Computed values

## A15 vanadium-gallium (Pm-3n)
PET-OMat-S (machine-learned potential) results
heat of formation: -0.17 eV atom⁻¹

## Pb2KPCl2 (P-6m2)
GGA-PBE results
heat of formation: -0.94 eV atom⁻¹

## rock salt zirconium carbide
GGA-PBEsol results
heat of formation: -0.94 eV atom⁻¹
experiment: formation enthalpy -196.65 kJ/mol (298 K)

## Co4FePt3 (I4/mmm)
GGA-PBEsol results
heat of formation: -0.06 eV atom⁻¹

## MoNa2Cl3Br3 (R3m)
GGA-PBE results
heat of formation: -1.13 eV atom⁻¹

## Zn2CdMgS4 (Cm)
MACE-MPA-0 (machine-learned potential) results
heat of formation: -0.91 eV atom⁻¹

## Cs3ClBr2 (P-6m2)
GGA-PBE results
heat of formation: -1.90 eV atom⁻¹

## LaCuSbO (P4/nmm)
GGA-PBE results
heat of formation: -1.69 eV atom⁻¹